shorted metal-ferroelectric-metal structure of Pca2_1 Hf0.5Zr0.5O2(001) with W(110) as top and bottom electrodes, 8 cation planes thick, ordered alloy, bcc W strained to fit the film, abrupt single-domain model, polarization counted from cubic fluorite, with 1/2 O removed and 1/2 F added for each outermost cation at its top interface, polarized away from the top interface by LDA on r2SCAN+rVV10 geometries (remark: the same calculation in HSE06 missed its lab check) => n-type Schottky barrier with polarisation pointing away from the interface 1.09 eV, Φn (P pointing toward the interface) 1.55 eV, hole Schottky barrier height with polarization pointing away from the interface 2.91 eV, φBp at the interface where P points from the film into the electrode 2.45 eV
ferroelectric Pca2_1 HfO2(001) film sandwiched between N-terminated ZrN(111) electrodes under short-circuit conditions, monodomain film of 8 cation layers, rocksalt ZrN electrodes strained to the film lattice, sharp interfaces, P relative to cubic fluorite by RPBE on r2SCAN+rVV10 geometries (remark: the same calculation in HSE06 missed its lab check; the electrode is strained by up to 6.9%; an electrode reconstructed) => n-type Schottky barrier with polarisation pointing away from the interface 2.43 eV, Φn (P pointing toward the interface) 3.58 eV, hole Schottky barrier height with polarization pointing away from the interface 2.21 eV, φBp at the interface where P points from the film into the electrode 1.05 eV
a shorted capacitor of wurtzite Al0.67Sc0.33N (0001) between Ir(111) electrodes, 8 cation planes thick, ordered alloy with zigzag chains of the rarer cation, fcc Ir strained to fit the film, abrupt single-domain model by PBEsol with a finer k-mesh on r2SCAN+rVV10 geometries (remark: the same calculation in HSE06 missed its lab check) => n-type Schottky barrier with polarisation pointing away from the interface 1.26 eV, Φn (P pointing toward the interface) 1.69 eV, hole Schottky barrier height with polarization pointing away from the interface 1.58 eV, φBp at the interface where P points from the film into the electrode 1.15 eV
wurtzite-phase Al0.67Sc0.33N(0001) layer between two aluminum (001) contacts held at the same potential, sharp-interface monodomain model, 8 cation planes, ordered supercell with zigzag minority-cation chains, Al (fcc, Fm-3m) strained to the film's in-plane cell by r2SCAN+rVV10 (remark: the same calculation in HSE06 missed its lab check; an electrode reconstructed) => n-type Schottky barrier with polarisation pointing away from the interface 0.56 eV, Φn (P pointing toward the interface) 1.21 eV, hole Schottky barrier height with polarization pointing away from the interface 2.81 eV, φBp at the interface where P points from the film into the electrode 2.16 eV
NiAl(001)/BaTiO3(001)/NiAl(001) capacitor (P4mm film, Ni-terminated electrodes) under short-circuit boundary conditions, 17 cation-containing layers, BaO facing the electrodes, NiAl of CsCl type strained into registry with the film, atomically abrupt, monodomain by r2SCAN+rVV10 (remark: the same calculation in HSE06 missed its lab check) => n-type Schottky barrier with polarisation pointing away from the interface 0.67 eV, Φn (P pointing toward the interface) 0.44 eV, hole Schottky barrier height with polarization pointing away from the interface 1.55 eV, φBp at the interface where P points from the film into the electrode 1.78 eV
polar tetragonal (P4mm) BaTiO3(001) slab between the (001) faces of two short-circuited silver electrodes, 17 cation planes thick, ending in TiO2, fcc Ag strained to fit the film, abrupt single-domain model by TASK on r2SCAN+rVV10 geometries (remark: the same calculation in HSE06 missed its lab check; sensitive to the k-mesh; sensitive to spin; carriers spilled into the film in r2SCAN+rVV10, so barriers and fields reflect a pinned band edge, not the interface) => n-type Schottky barrier with polarisation pointing away from the interface -0.16 eV, Φn (P pointing toward the interface) -0.23 eV, hole Schottky barrier height with polarization pointing away from the interface 2.76 eV, φBp at the interface where P points from the film into the electrode 2.82 eV
a shorted capacitor of wurtzite AlN (0001) between Ta-ended TaC(111) electrodes, 8 cation planes thick, rock-salt TaC strained to fit the film, abrupt single-domain model by PBEsol on r2SCAN+rVV10 geometries (remark: the same calculation in HSE06 missed its lab check) => n-type Schottky barrier with polarisation pointing away from the interface 2.24 eV, Φn (P pointing toward the interface) 1.45 eV, hole Schottky barrier height with polarization pointing away from the interface 1.96 eV, φBp at the interface where P points from the film into the electrode 2.75 eV
wurtzite-phase Al0.67Sc0.33N(0001) layer between two platinum (111) contacts held at the same potential, sharp-interface monodomain model, 8 cation planes, ordered supercell with zigzag minority-cation chains, Pt (fcc, Fm-3m) strained to the film's in-plane cell by r2SCAN+rVV10 (remark: the same calculation in HSE06 missed its lab check) => n-type Schottky barrier with polarisation pointing away from the interface 1.87 eV, Φn (P pointing toward the interface) 2.22 eV, hole Schottky barrier height with polarization pointing away from the interface 1.47 eV, φBp at the interface where P points from the film into the electrode 1.12 eV
short-circuited Mo(110)/HfO2(100)/Mo(110) capacitor with a tetragonal (P42/nmc) film, 8 cation planes thick, clamped to the polar phase's lattice, pseudocubic indices, fourfold axis in the plane along the polar phase's long axis, bcc Mo strained to fit the film, abrupt single-domain model by HSE06 band edges on the r2SCAN+rVV10 line-up (remark: this method missed its lab check) => electron injection barrier (average of top and bottom contacts) 1.84 eV, hole barrier height averaged over both interfaces 4.30 eV
polar tetragonal (P4mm) BaTiO3(001) slab between the (001) faces of two short-circuited aluminum electrodes, 17 cation planes thick, ending in TiO2, fcc Al strained to fit the film, abrupt single-domain model by RPBE on r2SCAN+rVV10 geometries (remark: the same calculation in HSE06 missed its lab check; carriers spilled into the film in r2SCAN+rVV10, so barriers and fields reflect a pinned band edge, not the interface) => n-type Schottky barrier with polarisation pointing away from the interface -0.23 eV, Φn (P pointing toward the interface) -0.22 eV, hole Schottky barrier height with polarization pointing away from the interface 2.12 eV, φBp at the interface where P points from the film into the electrode 2.11 eV
polar tetragonal (P4mm) BaTiO3(001) slab between the (001) faces of two short-circuited platinum electrodes, 17 cation planes thick, ending in TiO2, fcc Pt strained to fit the film, abrupt single-domain model by PBEsol on r2SCAN+rVV10 geometries (remark: the same calculation in HSE06 missed its lab check; carriers spilled into the film in r2SCAN+rVV10, so barriers and fields reflect a pinned band edge, not the interface) => n-type Schottky barrier with polarisation pointing away from the interface 0.23 eV, Φn (P pointing toward the interface) -0.30 eV, hole Schottky barrier height with polarization pointing away from the interface 1.58 eV, φBp at the interface where P points from the film into the electrode 2.10 eV
NiSi2(001)/Pca2_1-HfO2(001)/NiSi2(001) junction in short circuit with Ni termination of both electrodes, 8 cation layers, fluorite (C1) NiSi2 pseudomorphic to the film, single ferroelectric domain, abrupt junctions, P relative to centrosymmetric cubic fluorite by RPBE on r2SCAN+rVV10 geometries (remark: the same calculation in HSE06 missed its lab check; the electrode is strained by up to 6.7%) => n-type Schottky barrier with polarisation pointing away from the interface 2.64 eV, Φn (P pointing toward the interface) 2.77 eV, hole Schottky barrier height with polarization pointing away from the interface 1.94 eV, φBp at the interface where P points from the film into the electrode 1.80 eV
shorted metal-ferroelectric-metal structure of Pca2_1 Hf0.5Zr0.5O2(001) with Mo(110) as top and bottom electrodes, thickness 8 cation layers, ordered alloy, bcc-Mo strained to the film's in-plane lattice, single domain, abrupt interfaces, cubic fluorite as the polarization reference, top interface enriched by 1/2 N per outermost cation, polarization pointing down by LDA on r2SCAN+rVV10 geometries (remark: the same calculation in HSE06 missed its lab check) => n-type Schottky barrier with polarisation pointing away from the interface 1.22 eV, Φn (P pointing toward the interface) 1.22 eV, hole Schottky barrier height with polarization pointing away from the interface 2.77 eV, φBp at the interface where P points from the film into the electrode 2.77 eV
VN(111)/Pca2_1-HfO2(111)/VN(111) junction in short circuit with N termination of both electrodes, monodomain film of 6 cation layers, rocksalt VN electrodes strained to the film lattice, sharp interfaces, P relative to cubic fluorite by HSE06 band edges on the r2SCAN+rVV10 line-up (remark: this method missed its lab check; the electrode is strained by up to 7.3%; an electrode reconstructed; sensitive to the k-mesh; sensitive to spin) => n-type Schottky barrier with polarisation pointing away from the interface 2.05 eV, Φn (P pointing toward the interface) 2.25 eV, hole Schottky barrier height with polarization pointing away from the interface 4.08 eV, φBp at the interface where P points from the film into the electrode 3.88 eV
shorted metal-ferroelectric-metal structure of Pca2_1 Hf0.5Zr0.5O2(001) with Pt(110) as top and bottom electrodes, ferroelectric: ordered alloy, 8 cation layers, single domain, electrodes: FCC Pt strained to the ferroelectric, interfaces: abrupt, polarization reference: cubic fluorite by HSE06 band edges on the r2SCAN+rVV10 line-up (remark: this method missed its lab check; the electrode is strained by up to 5.7%; an electrode reconstructed) => n-type Schottky barrier with polarisation pointing away from the interface 3.03 eV, Φn (P pointing toward the interface) 3.51 eV, hole Schottky barrier height with polarization pointing away from the interface 2.74 eV, φBp at the interface where P points from the film into the electrode 2.26 eV
polar tetragonal (P4mm) BaTiO3(001) slab between the (001) faces of two short-circuited rhodium electrodes, ferroelectric thickness 16 cation layers, lower face TiO2, upper face BaO, fcc rhodium contacts strained to match it, ideally abrupt interfaces, one domain, P toward the top contact after switching on its own from the opposite direction by RPBE on r2SCAN+rVV10 geometries (remark: the same calculation in HSE06 missed its lab check) => n-type Schottky barrier with polarisation pointing away from the interface 0.39 eV, Φn (P pointing toward the interface) 0.67 eV, hole Schottky barrier height with polarization pointing away from the interface 1.53 eV, φBp at the interface where P points from the film into the electrode 1.25 eV
a shorted capacitor of polar (Pca21) Hf0.5Zr0.5O2 (001) between Ta-ended TaC(111) electrodes, 8 cation planes thick, ordered alloy, rock-salt TaC strained to fit the film, abrupt single-domain model, polarization counted from cubic fluorite by spin-polarized r2SCAN+rVV10 on geometries relaxed without spin (remark: the same calculation in HSE06 missed its lab check) => n-type Schottky barrier with polarisation pointing away from the interface 1.07 eV, Φn (P pointing toward the interface) 1.67 eV, hole Schottky barrier height with polarization pointing away from the interface 3.56 eV, φBp at the interface where P points from the film into the electrode 2.96 eV
a shorted capacitor of polar (Pca21) HfO2 (001) between NiO2-ended LaNiO3(001) electrodes, 8 cation planes thick, cubic perovskite LaNiO3 strained to fit the film, abrupt single-domain model, polarization counted from cubic fluorite by PBEsol with a finer k-mesh on r2SCAN+rVV10 geometries (remark: the same calculation in HSE06 missed its lab check; the electrode is strained by up to 6.6%; an electrode reconstructed; a band edge is near the Fermi level in r2SCAN+rVV10, so carriers may spill into the film) => n-type Schottky barrier with polarisation pointing away from the interface 4.26 eV, Φn (P pointing toward the interface) 4.08 eV, hole Schottky barrier height with polarization pointing away from the interface 0.11 eV, φBp at the interface where P points from the film into the electrode 0.29 eV
a shorted capacitor of wurtzite GaN (0001) between Ti-ended TiC(111) electrodes, 8 cation planes thick, rock-salt TiC strained to fit the film, abrupt single-domain model by PBEsol on r2SCAN+rVV10 geometries (remark: the same calculation in HSE06 missed its lab check; a band edge is near the Fermi level in r2SCAN+rVV10, so carriers may spill into the film; in GaN, electron barriers came out too high and hole barriers too low) => n-type Schottky barrier with polarisation pointing away from the interface -0.09 eV, Φn (P pointing toward the interface) 0.70 eV, hole Schottky barrier height with polarization pointing away from the interface 2.00 eV, φBp at the interface where P points from the film into the electrode 1.20 eV
(0001)-oriented wurtzite-type AlN between Co(0001) electrodes at zero bias, 8 cation planes thick, hcp Co strained to fit the film, abrupt single-domain model by HSE06 band edges on the r2SCAN+rVV10 line-up (remark: this method missed its lab check; an electrode reconstructed) => n-type Schottky barrier with polarisation pointing away from the interface 2.95 eV, Φn (P pointing toward the interface) 3.10 eV, hole Schottky barrier height with polarization pointing away from the interface 2.72 eV, φBp at the interface where P points from the film into the electrode 2.57 eV
polar tetragonal (P4mm) PbZr0.5Ti0.5O3(001) slab between the (001) faces of two short-circuited platinum electrodes, 17 cation planes thick, ending in (Zr,Ti)O2, ordered alloy, fcc Pt strained to fit the film, abrupt single-domain model by r2SCAN+rVV10 (remark: the same calculation in HSE06 missed its lab check) => n-type Schottky barrier with polarisation pointing away from the interface 1.48 eV, Φn (P pointing toward the interface) 1.06 eV, hole Schottky barrier height with polarization pointing away from the interface 1.33 eV, φBp at the interface where P points from the film into the electrode 1.74 eV
(0001)-oriented wurtzite-type ZnO between Ru(0001) electrodes at zero bias, 8 cation planes thick, hcp Ru strained to fit the film, abrupt single-domain model by LDA on r2SCAN+rVV10 geometries (remark: the same calculation in HSE06 missed its lab check; carriers spilled into the film in r2SCAN+rVV10, so barriers and fields reflect a pinned band edge, not the interface) => n-type Schottky barrier with polarisation pointing away from the interface -0.83 eV, Φn (P pointing toward the interface) 0.07 eV, hole Schottky barrier height with polarization pointing away from the interface 1.58 eV, φBp at the interface where P points from the film into the electrode 0.68 eV
ferroelectric Pca2_1 Hf0.5Zr0.5O2(001) film sandwiched between Ti-terminated TiN(111) electrodes under short-circuit conditions, 8 cation planes thick, ordered alloy, rock-salt TiN strained to fit the film, abrupt single-domain model, polarization counted from cubic fluorite, with 1 O added for each outermost cation at its top interface, polarized away from the top interface by LDA on r2SCAN+rVV10 geometries (remark: the same calculation in HSE06 missed its lab check; the film became distorted at an interface) => n-type Schottky barrier with polarisation pointing away from the interface 1.25 eV, Φn (P pointing toward the interface) 0.35 eV, hole Schottky barrier height with polarization pointing away from the interface 2.69 eV, φBp at the interface where P points from the film into the electrode 3.59 eV
a shorted capacitor of wurtzite AlN (0001) between Pd(110) electrodes, 8 cation planes thick, fcc Pd strained to fit the film, abrupt single-domain model by spin-polarized r2SCAN+rVV10 on geometries relaxed without spin (remark: the same calculation in HSE06 missed its lab check) => n-type Schottky barrier with polarisation pointing away from the interface 3.83 eV, Φn (P pointing toward the interface) 2.94 eV, hole Schottky barrier height with polarization pointing away from the interface 1.07 eV, φBp at the interface where P points from the film into the electrode 1.96 eV